Calculated properties

Within PBEsol ΔSCF on r2SCAN geometries, a gallium–oxygen defect pair (Ga$_{\mathrm{Zn}}$–O$_{\mathrm{i}}$) in InGaZnO$_4$ [P2/m, #10] (Ga and Zn ordered in rows, charge -1, on the O site with 2 Ga at 1.89 to 1.90 Å and 2 Zn at 1.99 to 2.34 Å, atom: O with 2 Ga at 1.79 to 1.82 Å and 1 Zn at 1.99 Å, part of the defect) (remark: such values missed their lab check) is found to have an O 1s core-level binding energy shift relative to the average over O sites in the perfect crystal of -1.65 eV.